Calculated properties

When InZnCu₁₄ [P4/mmm] is calculated with r2SCAN+SOC, the density of states within about 0.4 eV of the Fermi energy is 0.286 states/eV per atom.